First-principles data

detailed balance with unit sticking on r2SCAN+rVV10//rev-vdW-DF2 run on SiCl₃CH₃ on the (0001) surface of ruthenium (remark: the same calculation in rev-vdW-DF2 missed its lab check on binding energies) finished: desorption rate constant at 200 °C, log10(k/s⁻¹) = 7.5, desorption rate constant at 300 °C, log10(k/s⁻¹) = 8.9, desorption rate constant at 400 °C, log10(k/s⁻¹) = 9.9